First-principles data

Calculations on VBr₃F₆ [#2] with r²SCAN+rVV10 yield a principal EFG component Vzz at the V site of -2.80 ×10²¹ V/m², an EFG asymmetry parameter η at the V site of 0.09, an abs(CQ) for V of 3.53 MHz and a highest zero-field quadrupole resonance frequency of the V nuclei of 0.755 MHz. Calculations on yttrium silver antimonide (Y₆Ag₅Sb) [#71] with r²SCAN yield a principal EFG component Vzz at the Sb site of -3.25 ×10²¹ V/m², an EFG asymmetry parameter η at the Sb site of 0.62, an abs(CQ) for Sb of 42.7 MHz and a highest zero-field quadrupole resonance frequency of the Sb nuclei of 12.0 MHz. With r²SCAN+rVV10, we obtain for cesium rubidium thallium bromide (CsRb₂TlBr₄) [#10] a principal EFG component Vzz at the Cs site of -1.86 ×10²¹ V/m², an EFG asymmetry parameter η at the Cs site of 0.39, an abs(CQ) for Cs of 0.155 MHz, a highest zero-field quadrupole resonance frequency of the Cs nuclei of 0.033 MHz, a principal EFG component Vzz at the Tl site of -1.38 ×10²¹ V/m² and an EFG asymmetry parameter η at the Tl site of 0.95. Calculations on Zr6MnAl2 [P-62m] with r²SCAN yield a principal EFG component Vzz at the Mn site of 7.01 ×10²¹ V/m², an EFG asymmetry parameter η at the Mn site of 0.04, an abs(CQ) for Mn of 56.0 MHz, a highest zero-field quadrupole resonance frequency of the Mn nuclei of 16.8 MHz, a principal EFG component Vzz at the Al site of 3.23 ×10²¹ V/m² and an EFG asymmetry parameter η at the Al site of 0.02.